Simulation summary

Crystal; Symmetry; Case; Theory; Result
MnFeGa; No. 62; -; r²SCAN; net magnetic moment μ 1.91 μ_B/atom
Cs2AsCl5; I4mm; -; r²SCAN+rVV10; net magnetic moment μ 0.00 μ_B/atom
NaIrSe₂; No. 164; -; r²SCAN+rVV10; "ρ 7.66 g/cm³; decomposition energy ΔEd (compound minus competing phases) -21 meV atom⁻¹; crystal binding energy relative to isolated atoms 4.26 eV atom⁻¹"
chalcopyrite LiGaTe2; I-42d; (110) surface; r²SCAN; IP 5.83 eV